| formula | symmetry | system | functional | remark | surface energy [J/m2] |
|---|---|---|---|---|---|
| tetragonal AgHg2BSe4(102) surface | I-4, no. 82 | - | r²SCAN+rVV10 | perhaps lowered by a distortion | 0.38 |
| monoclinic BiScO4(11-1) surface | P2/c, no. 13 | - | r²SCAN+rVV10 | - | 1.38 |
| Cd5TeS4 | I-4m2 | (100) surface | r²SCAN | - | 0.39 |
| monoclinic Sc2Sn2O7(111) surface | P2_1/c, no. 14 | - | r²SCAN | - | 1.02 |
| zinc-blende GeC | F-43m | (211) surface | r²SCAN | may be polar | 2.64 |
| Nb3C | Pmmn | (210) surface | r²SCAN | - | 2.69 |
| CsCuO | I4/mmm | (001) surface | r²SCAN | - | 0.26 |
| hexagonal LuBeGe(0001) surface | P-6m2, no. 187 | - | r²SCAN+rVV10 | - | 2.20 |